Computed values

DFT (PBEsol) gives C1 Gd1 Rh3 (#221) an atomic volume of 14.1 Å³/atom.
PET-OMAD-S (machine-learned potential) gives Ba3STeSe (P2/c) (2 + 2 superlattice) an atomic volume of 36.2 Å³/atom.
PET-OMat-S (machine-learned potential) predicts that La2 N4 V1 W1 (#51) (periodic 2/2 multilayer) has an atomic volume of 14.1 Å³/atom.
MACE-MPA-0 (machine-learned potential) gives Co2 Mo1 Nb1 Ru2 (#187) (periodic 1/1 multilayer) an atomic volume of 13.7 Å³/atom.
DFT (PBEsol) predicts that anti-Ruddlesden–Popper Ca4As2O has an atomic volume of 22.1 Å³/atom.
DFT (PBEsol) gives Cu3 Li2 Ni3 (#166) (periodic 1/1 multilayer) an atomic volume of 10.8 Å³/atom.
PET-OMat-S (machine-learned potential) predicts that In1 Ru2 Ta1 (#225) has an atomic volume of 16.2 Å³/atom.
PET-OMat-S (machine-learned potential) gives Co1 Nb1 Ta1 (#127) (periodic 1/1 multilayer) an atomic volume of 15.6 Å³/atom.
rev-vdW-DF2 predicts that ordered GeIn0.5Ga0.5BiSe (#156) (periodic 1/1 multilayer) has an atomic volume of 29.4 Å³/atom.
r2SCAN meta-GGA gives ZrNbVMn (Pmma) (2 + 2 superlattice) an atomic volume of 16.1 Å³/atom.
MACE-MPA-0 (machine-learned potential) predicts that Cs3 Cu2 I1 (#123) has an atomic volume of 45.6 Å³/atom.
DFT-LDA predicts that ordered Ag2SiTe0.5S0.5Se2 (#8) (periodic 1/1 multilayer) has an atomic volume of 23.2 Å³/atom.
DFT (PBEsol) predicts that ordered PbSe0.5S0.5 (#123) (periodic 3/3 multilayer) (remark: doubtful: the k-mesh, or the interpolation on it, may be too coarse) has an atomic volume of 27.0 Å³/atom.
r2SCAN meta-GGA predicts that ordered Al0.5In0.5Se (#123) (periodic 1/1 multilayer) has an atomic volume of 22.9 Å³/atom.
MACE-MPA-0 (machine-learned potential) gives ordered Ba0.5Ca0.5O2 (#65) (periodic 1/1 multilayer) an atomic volume of 15.4 Å³/atom.
r2SCAN+SOC predicts that ordered Hf0.5Ti0.5In0.5Al0.25Ga0.25 (#25) (periodic 2/2 multilayer) has an atomic volume of 18.6 Å³/atom.